Computed values

With DD-PBE0 on HSE06 geometries, we obtain for Hf on Al's site in wurtzite AlN (space group P63mc) (charge -1, spin 1, about Cs symmetry, nucleus: Al with 4 N at 1.90 to 1.94 Å, 2.9 Å from the atom with the most spin, mean of 2 alike) (remark: the ground state is unsure; the isotropic part lacks core polarization) an isotropic ²⁷Al HFCC of 9.29 MHz and a ²⁷Al anisotropic hyperfine constant b (A∥ = a + 2b) of 5.01 MHz.